Calculated properties

- surface reaction CH3CH(CH3)OH* → CH3CH(CH3)O* + H* on the (111) face of rhodium at an initial methylcyclopentadienyl (MeCp) coverage of 1.9 nm⁻², 1.57 nm² cell: RPBE//rev-vdW-DF2 (remark: it binds differently on the clean surface; the clean surface's cell may differ in width) energy of the transition state less that on the clean surface, both relative to the gas 0.06 eV
- wurtzite AlN (P63mc), Mg on Al's site next to a vacancy of Al, net spin 3 μB at charge -1 and 2 μB at charge -2: r²SCAN (remark: the spin is unsure; the pair isn't bound at some charges; such energies were too low in their lab check) vertical emission energy if radiative (electron capture at charge -1) 2.58 eV, vertical photoionization energy (electron release from charge -2) 3.61 eV, vertical emission energy if radiative (hole capture at charge -2) 1.29 eV, vertical photoionization energy (hole release from charge -1) 2.33 eV